Computed values

We ran r2SCAN+D3(BJ) on GeSeS (P-4m2) (remark: doubtful: the cell is unstable against strain in DFT) and found that its C44 is 12.71 GPa and its VRH Poisson's ratio is 0.271. When Co4Zn3Sn (I4/mmm, #139) is calculated with SevenNet-0 (machine-learned potential), the C44 is 82.45 GPa, the VRH Poisson's ratio is 0.369, the polycrystalline longitudinal sound velocity is 5.001 km/s, the transverse elastic wave velocity in the polycrystal is 2.280 km/s and the ΘD (elastic) is 326.7 K. We ran PET-MAD-S 1.6+D3(BJ) (machine-learned potential) on CdHg3Te4 (R3m, #160) and found that its C44 is 6.95 GPa, its VRH Poisson's ratio is 0.400, its polycrystalline longitudinal sound velocity is 2.684 km/s, its transverse elastic wave velocity in the polycrystal is 1.097 km/s and its ΘD (elastic) is 113.3 K. We ran PET-OMat-S (machine-learned potential) on Nb3Ru4Zn (R-3m) and found that its C44 is 61.16 GPa, its VRH Poisson's ratio is 0.351, its polycrystalline longitudinal sound velocity is 5.547 km/s, its transverse elastic wave velocity in the polycrystal is 2.658 km/s and its ΘD (elastic) is 356.8 K. We ran PET-OMAD-S (machine-learned potential) on Y2Pt3PdCd2 (P3m1, #156) and found that its C44 is 34.50 GPa, its VRH Poisson's ratio is 0.363, its polycrystalline longitudinal sound velocity is 3.841 km/s, its transverse elastic wave velocity in the polycrystal is 1.781 km/s and its ΘD (elastic) is 221.8 K. We ran PET-OMat-S (machine-learned potential) on NbW4V5 (P4/mmm, #123) and found that its C44 is 27.41 GPa, its VRH Poisson's ratio is 0.409, its polycrystalline longitudinal sound velocity is 4.759 km/s, its transverse elastic wave velocity in the polycrystal is 1.867 km/s and its ΘD (elastic) is 256.0 K. We ran PET-OMat-S (machine-learned potential) on Hf2MnAu9 (P4/mmm, #123) and found that its C44 is 13.21 GPa, its VRH Poisson's ratio is 0.447, its polycrystalline longitudinal sound velocity is 3.010 km/s, its transverse elastic wave velocity in the polycrystal is 0.933 km/s and its ΘD (elastic) is 120.0 K. When Co7Pb (I4/mmm, #139) is calculated with r²SCAN (remark: doubtful), the C44 is 100.4 GPa, the VRH Poisson's ratio is 0.303, the polycrystalline longitudinal sound velocity is 4.906 km/s, the transverse elastic wave velocity in the polycrystal is 2.608 km/s and the ΘD (elastic) is 374.0 K. When Zn2Hg2SSe3 (R3m, #160) is calculated with Stillinger-Weber (force field), the C44 is 23.11 GPa, the VRH Poisson's ratio is 0.329, the polycrystalline longitudinal sound velocity is 3.827 km/s, the transverse elastic wave velocity in the polycrystal is 1.933 km/s and the ΘD (elastic) is 222.0 K. We ran SevenNet-l3i5 (machine-learned potential) on BaSrAl4O8 (P-31m, #162) and found that its C44 is 41.17 GPa, its VRH Poisson's ratio is 0.284, its polycrystalline longitudinal sound velocity is 6.295 km/s, its transverse elastic wave velocity in the polycrystal is 3.455 km/s and its ΘD (elastic) is 475.7 K. When GaB4AsSb4 (R3m) is calculated with PET-OMAD-S (machine-learned potential), the C44 is 53.85 GPa, the VRH Poisson's ratio is 0.234, the Vickers hardness (empirical model) is 9.043 GPa, the polycrystalline longitudinal sound velocity is 5.369 km/s, the transverse elastic wave velocity in the polycrystal is 3.164 km/s and the ΘD (elastic) is 393.0 K. We ran CHGNet 0.3.0 (machine-learned potential) on CdZrF6 (R-3, #148) (remark: doubtful: the cell is unstable against strain in DFT) and found that its C44 is 18.15 GPa, its VRH Poisson's ratio is 0.057, its polycrystalline longitudinal sound velocity is 2.337 km/s, its transverse elastic wave velocity in the polycrystal is 1.601 km/s and its ΘD (elastic) is 195.7 K.